| compound | space group | system | functional | remark | result |
|---|---|---|---|---|---|
| elpasolite Rb<sub>2</sub>NaGaF<sub>6</sub> | - | - | r²SCAN | - | mean phonon frequency ⟨ω⟩ for Rb atoms 92 cm^-1; mean phonon frequency ⟨ω⟩ for Na atoms 209 cm^-1; mean phonon frequency ⟨ω⟩ for Ga atoms 259 cm^-1; mean phonon frequency ⟨ω⟩ for F atoms 274 cm^-1 |
| Y<sub>3</sub>Mg<sub>3</sub>Pt<sub>2</sub>Cu | P-62m | - | PBEsol with spin–orbit coupling | - | TCR at 300 K 0.35 % per K; electrical resistivity at 77 K 8.2 μΩ·cm; 8 nm wire resistivity at 300 K along the best of three axes 29 μΩ·cm; current-weighted carrier mean free path ℓ (300 K) 4.6 nm; Drude relaxation time at 300 K 9.7 fs; Wiedemann–Franz estimate of κ<sub>e</sub> at T = 300 K 17 W/(m·K) |
| Cu<sub>2</sub>SiSe<sub>2</sub>S | Cmc2<sub>1</sub> | electrons | r2SCAN with spin–orbit coupling | The undoped crystal's own electrons and holes change the coefficient by 10 μV/K or more up to 10¹⁸ per cm³ at 900 K, and the second set's often at heavier doping and lower temperature too. Those values hang on the gap, and on giving electrons and holes the same relaxation time. r2SCAN usually makes a gap too narrow. HSE06 gives these bands a gap of 1.87 eV | Seebeck coefficient at 300 K and a carrier concentration of 1e+18 cm⁻³ -428 μV/K; Seebeck coefficient at 300 K and a carrier concentration of 1e+19 cm⁻³ -265 μV/K; Seebeck coefficient at 300 K and a carrier concentration of 1e+20 cm⁻³ -150 μV/K; Seebeck coefficient at 300 K and a carrier concentration of 1e+21 cm⁻³ -48 μV/K |
| InSbSe<sub>3</sub> | Cmc2<sub>1</sub> | - | r2SCAN with spin–orbit coupling | The undoped crystal's own electrons and holes change the coefficient by 10 μV/K or more up to 10¹⁸ per cm³ at 600 K and up to 10¹⁹ at 900 K, and the second set's often at heavier doping and lower temperature too. Those values, of which some even have their sign reversed, hang on the gap, and on giving electrons and holes the same relaxation time. r2SCAN usually makes a gap too narrow. HSE06 gives these bands a gap of 0.58 eV | undoped thermopower S at 300 K with relaxation time inversely proportional to the DOS -431 μV/K; undoped thermopower S at 600 K with relaxation time inversely proportional to the DOS -250 μV/K; undoped thermopower S at 900 K with relaxation time inversely proportional to the DOS -184 μV/K |